First-principles data

LDA predicts that Mg2SiGeSb4 (#82) has a speed of sound (longitudinal, polycrystalline) of 4.080 km s⁻¹, a polycrystalline shear wave velocity of 2.084 km s⁻¹ and a Debye temperature ΘD from the average sound velocity of 223.4 K.

PET-OMat-S+D3(BJ) (machine-learned potential) predicts that ZrRhP (#216) has a speed of sound (longitudinal, polycrystalline) of 5.886 km s⁻¹, a polycrystalline shear wave velocity of 2.888 km s⁻¹ and a Debye temperature ΘD from the average sound velocity of 373.5 K.

PET-OMAD-S (machine-learned potential) gives TiRhAs (#216) a speed of sound (longitudinal, polycrystalline) of 5.742 km s⁻¹, a polycrystalline shear wave velocity of 2.723 km s⁻¹ and a Debye temperature ΘD from the average sound velocity of 358.2 K.

PET-OMat-S (machine-learned potential) gives MgTaF6 (Fm-3m) a speed of sound (longitudinal, polycrystalline) of 5.101 km s⁻¹, a polycrystalline shear wave velocity of 2.405 km s⁻¹ and a Debye temperature ΘD from the average sound velocity of 319.7 K.

PBEsol predicts that Y3ZnHgIn (#139) has a speed of sound (longitudinal, polycrystalline) of 3.803 km s⁻¹, a polycrystalline shear wave velocity of 1.964 km s⁻¹ and a Debye temperature ΘD from the average sound velocity of 226.6 K.

PBEsol gives La4RuIrAg2 (#6) a speed of sound (longitudinal, polycrystalline) of 3.017 km s⁻¹, a polycrystalline shear wave velocity of 1.377 km s⁻¹ and a Debye temperature ΘD from the average sound velocity of 157.2 K.

PBEsol predicts that Mg3Hf5Zr (#8) has a speed of sound (longitudinal, polycrystalline) of 4.103 km s⁻¹, a polycrystalline shear wave velocity of 2.416 km s⁻¹ and a Debye temperature ΘD from the average sound velocity of 284.1 K.

MACE-MPA-0 (machine-learned potential) gives Sc4O (Pm-3m) a speed of sound (longitudinal, polycrystalline) of 6.273 km s⁻¹, a polycrystalline shear wave velocity of 3.628 km s⁻¹ and a Debye temperature ΘD from the average sound velocity of 449.1 K.